First-principles data

Within r2SCAN+rVV10, C20H18 (C2, #5) is found to have an electron density of states mass of 4.0 m_e, an effective density of conduction states at 300 K of 2e+20 per cm³, a distance to the next conduction band of 0.00 eV, a hole mass of 3.9 m_e, a hole density of states mass of 6.7 m_e and an effective density of valence states at 300 K of 4.4e+20 per cm³.